At the DFT-r2SCAN level, BaRuIrAs2 in I-4m2 shows an energy of formation of -0.82 eV/atom.
At the PET-OMat-S (machine-learned potential) level, CrMn2Ni5 in I4/mmm shows an energy of formation of -0.07 eV/atom.
At the DFT-HSE06 level, Pd4Ag in Immm (remark: doubtful: it includes the strain energy of another functional's geometry) shows an energy of formation of -0.04 eV/atom.
At the SCAN+rVV10 level, MoPbO4 in I4_1md (remark: doubtful: it includes the strain energy of another functional's geometry) shows an energy of formation of -1.72 eV/atom. In experiments on MoPbO4 (wulfenite, I41/a), the formation enthalpy is -1051.9 kJ/mol (298.15 K).
At the DFT (LDA) level, Fe7GaAl4 in P-3m1 (remark: doubtful: it includes the strain energy of another functional's geometry) shows an energy of formation of -0.23 eV/atom.
According to r2SCAN+rVV10, Tl2SnF2Br3Cl in Cm has an energy of formation of -1.58 eV/atom.
At the rVV10 level, ScTaO4 in P2/m shows an energy of formation of -3.15 eV/atom.
According to DFT-PBEsol, Ta3Ni2 in I4/mmm has an energy of formation of -0.18 eV/atom.
According to DFT-HSE06, LaIrO4 in P2_1/c (remark: doubtful: it includes the strain energy of another functional's geometry) has an energy of formation of -1.79 eV/atom.
According to DFT-PBEsol, Rb2H2Te in C2/c has an energy of formation of -0.60 eV/atom.
At the DFT-PBEsol level, Ni4S in P-42_1c shows an energy of formation of -0.21 eV/atom.
According to PET-OMAD-S (machine-learned potential), Pd5AuCu2 in I4/mmm has an energy of formation of -0.07 eV/atom.
At the PET-OMat-S (machine-learned potential) level, ZrIn2Al in I4/mmm shows an energy of formation of -0.27 eV/atom.
At the r2SCAN+D3(BJ) level, a 2D slab of Hf2ZrS4Te2 in C2/m (layer number N = 1) shows an energy of formation of -1.50 eV/atom.
At the DFT (LDA) level, Zn2InAl2 in I4/mmm (remark: doubtful: it includes the strain energy of another functional's geometry) shows an energy of formation of 0.06 eV/atom.
At the DFT-PBEsol level, KSrBr3 in R-3 shows an energy of formation of -2.11 eV/atom.
According to DFT-r2SCAN, Al2InGaP3Sb in Amm2 has an energy of formation of -0.47 eV/atom.
According to DFT (LDA), Bi2SbAs5Te6 in Pm (remark: doubtful: it relaxed to a cell whose proportions differ from the given one's by over 8%) has an energy of formation of -0.03 eV/atom.
At the DFT-HSE06 level, SrAuP in Pmmm (remark: doubtful: it includes the strain energy of another functional's geometry) shows an energy of formation of -0.85 eV/atom.
According to PET-MAD-S 1.6+D3(BJ) (machine-learned potential), InAl3As3Sb in Cm has an energy of formation of -0.44 eV/atom.
According to revTPSS, Ag2InGaGeO6 in C2 (remark: doubtful: it includes the strain energy of another functional's geometry) has an energy of formation of -1.21 eV/atom.
According to DFT-r2SCAN, tiemannite (HgSe) has an energy of formation of -0.25 eV/atom. As measured, HgSe (F-43m) has a formation enthalpy of -43.3 kJ/mol.
According to WC, Pd2AuIn2 in P4/mbm (remark: doubtful: it includes the strain energy of another functional's geometry) has an energy of formation of -0.37 eV/atom.
At the WC level, Ca4MgNbO6 in C2/m (remark: doubtful: it includes the strain energy of another functional's geometry) shows an energy of formation of -2.72 eV/atom.